Computed values

amorphous indium gallium zinc oxide with an atomic ratio of In:Ga:Zn = 1:2:1, Ga atom (bonded to 4 O; 3.67 Å from the defect) at an O vacancy holding one H (charge -1; as H on metal; the missing O was bonded to 1 In, 1 Ga and 1 Zn; nearest metals Ga at 1.6 Å, Zn at 1.7 Å, In at 2.5 Å, Zn at 3.2 Å and Ga at 3.2 Å)
functional: r²SCAN
remark: such values missed their lab check; a learned potential made the glass; metals trap two of the electrons, and in HSE06 such forms are almost never as stable as charge +1
NQCC C_Q for Ga-71: -21.6 MHz
electric-field-gradient (EFG) asymmetry η: 0.70